Simulation summary

## ScMnGe (I4/mmm)
SevenNet-l3i5 (machine-learned potential) results
remark: without LO-TO splitting
top zone-centre optical mode: 289 cm-1

## scandium phosphide (P63/mmc)
PET-OMat-S (machine-learned potential) results
remark: without LO-TO splitting
top zone-centre optical mode: 333 cm-1

## TiNi4Au (F-43m)
MACE-MPA-0 (machine-learned potential) results
remark: without LO-TO splitting
top zone-centre optical mode: 338 cm-1

## SrCuMn2F8 (Cmmm)
MACE-MPA-0 (machine-learned potential) results
remark: without LO-TO splitting
top zone-centre optical mode: 399 cm-1

## CCl3F3Si (C2/m), 2 GPa
rVV10 results
remark: without LO-TO splitting
top zone-centre optical mode: 1143 cm-1

## C2As2F12N2Te4 (P21/c), at 8 GPa
rVV10 results
remark: without LO-TO splitting
top zone-centre optical mode: 2277 cm-1

## C31H16Br2N9 (P-1)
rVV10 results
remark: without LO-TO splitting
top zone-centre optical mode: 3181 cm-1

## Mn2FePtNi8 (Cm)
PET-OMat-S (machine-learned potential) results
remark: without LO-TO splitting
top zone-centre optical mode: 298 cm-1

## BaZn2Si (P63/mmc)
PET-OMat-S (machine-learned potential) results
remark: without LO-TO splitting
top zone-centre optical mode: 205 cm-1

## Pt10CuNi (P2/m)
EAM (force field) results
remark: without LO-TO splitting
top zone-centre optical mode: 196 cm-1

## ScPdSn2 (P4/nmm)
PET-OMat-S (machine-learned potential) results
remark: without LO-TO splitting
top zone-centre optical mode: 189 cm-1

## Nb2Mo3Ru3 (Cmmm)
PET-OMat-S (machine-learned potential) results
remark: without LO-TO splitting
top zone-centre optical mode: 234 cm-1